amorphous InGaZnO4 of low density (4.75 g/cm³), O atom (bonded to 2 Ga and 1 Zn; 2.94 Å from the defect) at an O vacancy holding two H (charge 0; as two H on metals; the missing O was bonded to 1 In, 1 Ga and 1 Zn; nearest metals Ga at 2.0 Å, Zn at 2.2 Å, In at 2.2 Å, Ga at 3.0 Å and Zn at 3.7 Å)
functional: r²SCAN
remark: such values missed their lab check; a learned potential made the glass
quadrupole coupling C_Q of ¹⁷O: 5.11 MHz
field-gradient asymmetry η: 0.31

Ti(CF₃)Cl₃(g) dissociating to TiCl₃(g) and CF₃(g)
functional: r2SCAN-D4//ωB97X-D3(BJ)
remark: not checked against measurements
bond dissociation energy at 0 K: 2.11 eV

Ti5Si3 [P63/mcm], dissolved Sn, rich limits set by the pure elements or spontaneous vacancies, ignoring other compounds
functional: optB86b-vdW on r2SCAN geometries
remark: not checked against measurements; this route is in doubt
equilibrium activation energy of diffusion as an interstitial, from its most stable site (Ti-rich): 4.31 eV
equilibrium activation energy of diffusion as an interstitial, from its most stable site (Si-rich): 2.89 eV

formation of singlet trigonal bipyramidal [SiF₄(H₂O)] from singlet octahedral [SiF₄(H₂O)₂] in aqueous solution, water gained or lost referenced to the liquid
functional: ωB97M-V/SMD//B3LYP-D4 with no outer waters
remark: not checked against measurements
standard Gibbs energy change at 25 °C: 9.5 kJ/mol